Computed values

## cubic Co<sub>11</sub>Pb<sub>5</sub> (space group Pm-3m)
SevenNet-0 (machine-learned potential) results
Voigt-Reuss-Hill Poisson ratio ν<sub>VRH</sub>: 0.462
longitudinal wave velocity of the polycrystalline aggregate: 3.548 km/s
S-wave velocity of the polycrystalline material: 0.944 km/s
Debye temperature from elastic constants: 130.7 K